Li₄BN₂I (space group I4₁/amd, No. 141) by r²SCAN => crystallographic density Dx 2.36 g/cc, formation energy with respect to competing phases 44 meV atom⁻¹, E_coh 3.94 eV atom⁻¹
SrCuScTe₃ (space group Cmcm, No. 63) by r2SCAN+rVV10 => crystallographic density Dx 5.83 g/cc, formation energy with respect to competing phases -7 meV atom⁻¹, E_coh 4.27 eV atom⁻¹
Rb₃NiO₂(O₂)₂ (space group P1̄, No. 2) by r2SCAN+U => crystallographic density Dx 3.41 g/cc, formation energy with respect to competing phases 32 meV atom⁻¹
MgHfN₂ (space group R3̄m, No. 166) by r²SCAN => crystallographic density Dx 8.57 g/cc, formation energy with respect to competing phases 14 meV atom⁻¹
Sc2CuAuSi2 (space group P3m1) by r²SCAN => crystallographic density Dx 6.74 g/cc, formation energy with respect to competing phases 34 meV atom⁻¹, E_coh 4.84 eV atom⁻¹, Fermi-level density of states 0.22 per eV per atom
Y2Co9Ni6Cu2 (space group C2/m) by r²SCAN => crystallographic density Dx 8.26 g/cc, formation energy with respect to competing phases 55 meV atom⁻¹, E_coh 4.65 eV atom⁻¹, Fermi-level density of states 0.71 per eV per atom
Ti₂Co (space group I4/mmm, No. 139) by PBE => crystallographic density Dx 5.96 g/cc, formation energy with respect to competing phases -21 meV atom⁻¹, E_coh 5.49 eV atom⁻¹, Fermi-level density of states 0.84 per eV per atom
tetragonal Fe2As (space group P4/nmm) by PBE => crystallographic density Dx 8.06 g/cc, formation energy with respect to competing phases 82 meV atom⁻¹, E_coh 4.33 eV atom⁻¹, Fermi-level density of states 1.02 per eV per atom
CsFe2P2 (space group I4/mmm) by PBE => crystallographic density Dx 4.90 g/cc, formation energy with respect to competing phases -6 meV atom⁻¹, E_coh 4.02 eV atom⁻¹, Fermi-level density of states 0.72 per eV per atom
Li2MnN2H2 (space group Ibam) by r2SCAN+rVV10 => crystallographic density Dx 2.77 g/cc, formation energy with respect to competing phases 43 meV atom⁻¹, E_coh 3.57 eV atom⁻¹
Ta₄Co₂Cu₃Al₃ (space group Amm2, No. 38) by PBE => crystallographic density Dx 10.92 g/cc, formation energy with respect to competing phases 57 meV atom⁻¹, E_coh 5.54 eV atom⁻¹, Fermi-level density of states 1.13 per eV per atom
Zr3Nb2Bi3 (space group P63/mcm) by r²SCAN => crystallographic density Dx 9.97 g/cc, E_coh 4.74 eV atom⁻¹, Fermi-level density of states 0.754 per eV per atom